Computed values

C$_{14}$H$_{18}$Ag$_{2}$Cl$_{4}$N$_{2}$ (space group C2/m, #12) by LDA -> calculated band gap 0.82 eV
InBi$_{2}$ (space group P6/mmm, #191), uniaxially strained by +0.8% along [1-100] by r2SCAN -> calculated band gap 0.00 eV
CaAuAs (space group P-6m2, #187), uniaxially strained by +2.4% along [1-100] by HSE06 -> calculated band gap 0.00 eV
Ta$_{2}$RuCo$_{3}$Ni$_{2}$ (space group Cmmm, #65) by AM05 -> calculated band gap 0.00 eV